Computed values

compound, system, functional, remark, result
SiCl2OCH(CH3)2* dissociation to CH3CH(CH3)O* + SiCl2* on Si-terminated TiSi2 (C54) (111), -, optB88-vdW//rev-vdW-DF2, not checked against measurements, "reaction energy E_rxn, non-interacting separate adsorbates 0.49 eV"
cubic perovskite SrTiO3, B substituting for Sr (B_Sr), r2SCAN with HSE06 band edges + a hydrogenic model with r2SCAN's band mass, the host's gap is unsure; this method missed its lab check, E(1+/0) - E_VBM 3.33 eV; E_CBM - E(1+/0) 0.00 eV